1. IrSi [Pnma], 0.2 at.% excess Si: RPBE + dilute-defect thermodynamics (remark: the same calculation in r2SCAN missed its lab check on diffusion in compounds; the perfect crystal would probably distort at 0 K; a lower path may exist; the crystal distorts easily, so it may depend on the cell; may not be converged with the cell's size) Q<sub>eff</sub> for Ir vacancy-mediated diffusion, ∥ b, 300 °C (E<sub>f</sub> + E<sub>m</sub>) 2.83 eV, effective activation energy for diffusion along b via the Si antisite-vacancy pair at 300 °C (formation + migration) 2.25 eV, effective diffusion activation energy parallel to b at 300 °C, divacancy mechanism, including formation and migration terms 4.24 eV